According to SG4, RbAuF₄ (P4/mmm) has a near-Fermi-level density of states (DOS, window half-width ≈ 0.2 eV) of 0.158 states/eV per atom.
According to DFT (r2SCAN), Be₂ZnSSe₂ (Cmc2₁) has a volume of 17.9 A^3/atom.
According to SevenNet-l3i5 (machine-learned potential), Mg₃Zn₃Se₅Te (P3m1) has a formation energy of -0.92 eV per atom.
At the DFT (PBEsol) level, Ba2RuCdN (P4/mmm) shows a near-Fermi-level density of states (DOS, window half-width ≈ 0.2 eV) of 0.518 states/eV per atom, a Hill shear modulus of 28.75 GPa, a Young's modulus (Voigt–Reuss–Hill average) of 74.61 GPa, an elastic tensor component C11 of 100.9 GPa, an elastic tensor component C12 of 11.50 GPa and an elastic tensor component C13 of 31.01 GPa.